Simulation summary

ωB97X-D3(BJ) predicts that the post-reaction complex of the ligand exchange SiBr4 + Al(C2H5)3 → SiBr3CH2CH3 + Al(C2H5)2Br in the gas phase (spin multiplicity 1) has a Al-Br distance (bond that the reaction forms) of 2.30 Å and a Al-Br Mayer bond order (bond that the reaction forms) of 1.02.
ωB97X-D3(BJ) predicts that the transition state of the gas-phase ligand exchange SiH2Br2 + AlH3 → SiH3Br + AlH2Br (singlet path) has a Al-Br distance (forming bond) of 2.38 Å and a Al-Br Mayer bond order (forming bond) of 0.71.
ωB97X-D3(BJ) predicts that an intermediate of the gas-phase ligand exchange Sc(CH3)2Br + Al(CH3)3 → Sc(CH3)3 + Al(CH3)2Br (singlet, with both the old and the new bonds) has a Al-Br distance (bond that the reaction forms) of 2.51 Å and a Al-Br Mayer bond order (bond that the reaction forms) of 0.47.